Compound	Symmetry	Case	Functional	Result
maleevite (BaSi2B2O8)	-	-	DFT-HSE06	calculated least direct gap 7.54 eV
TcP	Pnma	-	DFT-r2SCAN	highest vibration at Γ, without the longitudinal shift 433 cm⁻¹; lowest optical vibration 101 cm⁻¹; root-mean-square frequency of the vibrations 270 cm⁻¹
BaCu2As2	I4/mmm	-	DFT-r2SCAN	volume 20.8 Å³ per atom
MgHfRh2	Fm-3m	-	DFT-PBEsol	volume 15.6 Å³ per atom
calciotantite (CaTa4O11)	-	at: M	r²SCAN, harmonic	lowest optical phonon at Γ (negative if imaginary) by r2SCAN 63 cm⁻¹; highest phonon at Γ without the LO shift by r2SCAN 904 cm⁻¹; lowest phonon among the waves that double the cell (negative if imaginary) by r2SCAN 40 cm⁻¹; most imaginary phonon (negative, or 0 if there is none) by r2SCAN 0 cm⁻¹; top of the phonon spectrum by r2SCAN 913 cm⁻¹; mean phonon frequency by r2SCAN 374 cm⁻¹
TiTaOs2	Fm-3m	-	DFT-r2SCAN	energy of formation -0.57 eV per atom
La2BeN2	I4/mmm	-	r²SCAN+rVV10	net moment 0.00 μB per atom
Cs4TiGeO6	Cmc2_1	-	r²SCAN+rVV10	volume 21.5 Å³ per atom
CaPbF6 (calcium hexafluoroplumbate)	R-3	-	DFT-r2SCAN	net moment 0.00 μB per atom
RbKPb2O3	R32	-	DFT-HSE06	calculated band gap 2.55 eV
tetragonal zinc orthotitanate	-	-	DFT-r2SCAN	net moment 0.00 μB per atom
ThAu2Si2	I4/mmm	-	DFT-r2SCAN	mean ε2 of the transitions between bands from 800 to 2500 nm 26.4; mean absorption of a small sphere in water from 700 to 1350 nm 5.1 μm² per μm³; mean absorption of a small sphere in water from 400 to 700 nm 12.3 μm² per μm³